At the binary-encounter-Bethe (BEB) theory on Hartree-Fock orbitals with an ωB97M-V threshold level, gaseous RhH(CO) (name: carbonylhydridorhodium) (remark: not checked against measurements; Hartree-Fock's electronic state may differ from DFT's) shows an electron collisional ionisation rate coefficient in a Maxwellian plasma with kT_e = 2 eV of 4.2e-16 m³/s, an electron collisional ionisation rate coefficient in a Maxwellian plasma with kT_e = 3 eV of 2.7e-15 m³/s, an electron collisional ionisation rate coefficient in a Maxwellian plasma with kT_e = 5 eV of 1.5e-14 m³/s and an electron collisional ionisation rate coefficient in a Maxwellian plasma with kT_e = 10 eV of 6.7e-14 m³/s. According to LAK ΔSCF on r2SCAN geometries, a Ga atom (neighbours O at 1.88, 1.95, 1.99 and 1.99 Å; H at 1.68 Å; nearest metal Ga at 2.80 Å; 1.68 Å from the defect) at an O vacancy holding one H (charge -1; as H on metal; the missing O was bonded to 1 In, 1 Ga and 2 Zn; nearest metals Ga at 1.9 Å, In at 2.2 Å, Zn at 2.2 Å, Zn at 2.7 Å and Zn at 3.6 Å) in a-InGaZnO4 (cooling rate 270 K/ps) (remark: not checked against measurements; a learned potential made the glass; it may ionize in a larger cell; metals trap two of the electrons, and in HSE06 such forms are almost never as stable as charge +1; without the cell's charged background, about 0.2 eV higher per unit of positive charge) has a Ga 2p core-level binding energy shift relative to the Ga average in the defect-free film of -0.09 eV. At the PBEsol ΔSCF on r2SCAN+rVV10 geometries level, a C atom (in C2H3O; bonded to O and C, and to Ru of the surface) of reacted MeCHO (split into C2H3O (on Ru) and H (on Ru)) on adsorbate-free Ru(0001) (θ = 0.99 nm⁻²) (remark: not checked against measurements; other products may be lower) shows a core-level C 1s binding-energy shift (relative to C bonded to H, O and C in gaseous MeCHO, after adding the adsorbate-free surface's work function) of -3.52 eV. According to rev-vdW-DF2, a 2-atom Pt cluster on the bare GaAs(110) surface (most stable structure found, including reactions with the surface) (remark: the same calculation in r2SCAN+rVV10 missed its lab check; an atom lies within the surface; it reacts with the surface, and a lower structure may well be missing) has a per-atom dissociation energy of the supported cluster into isolated adatoms of 0.14 eV and a formation energy per atom relative to the bulk metal of 0.77 eV. At the r²SCAN level, As on Si's site in beta-Si3N4 (P63/m) (in its lowest form at each charge) (remark: not checked against measurements) shows a lowest principal value of the force dipole tensor at defect charge q = -1, Fermi level at the top of the valence band (positive when it dilates the crystal) of 0.4 eV, an elastic dipole tensor, middle principal component, q = -1, EF at VBM, positive if the defect expands the lattice of 5.0 eV and a largest eigenvalue of the defect force-dipole tensor at charge -1, with the Fermi level at the valence band edge (positive when the defect expands the lattice) of 18.9 eV. According to HSE06, P on Si's site with added H near the interface of HfO2/SiO2 on Si0.75Ge0.25(001) strained to Si (3.1 Å inside Si0.75Ge0.25 from interface 1, the top Si0.75Ge0.25 (001) surface capped by SiO2) (remark: one site in one model; one charge is only metastable; the passivant doesn't stay bonded at the defect; this method missed its lab check) has a trap energy ET − EV for the +2/0 transition, with respect to the Si0.75Ge0.25 valence band of -0.15 eV. According to r²SCAN, an O atom (bonded to 2 In and 1 Ga; 3.55 Å from the defect) at an O vacancy holding one H (charge -1; as H on metal; the missing O was bonded to 4 In; nearest metals In at 2.0 Å, In at 2.1 Å, In at 2.2 Å, In at 2.8 Å and Ga at 3.3 Å) in amorphous ternary oxide containing indium and gallium in a mole ratio of 1 to 2 (remark: not checked against measurements; a learned potential made the glass; metals trap two of the electrons, and in HSE06 such forms are almost never as stable as charge +1; without the cell's charged background, about 0.2 eV higher per unit of positive charge; with the core hole its sign may differ) has an O 1s binding energy shift without final-state effects, relative to the O average in the defect-free film of -0.39 eV and an initial-state contribution to the O 1s binding energy shift, referenced to the same atom with no defect present of -0.47 eV. According to PBEsol ΔSCF on r2SCAN+rVV10 geometries, an O atom (bonded to Ti of the surface) of reacted N2O (split into N2 (on Ti) and O (on Ti)) on clean TiN(100) surface (θ = 0.86 nm⁻²) (remark: its lab check passed, but had no case like this; other products may be lower) has an O 1s binding energy (referenced to the Fermi level, calibrated to one measured line) of 529.08 eV.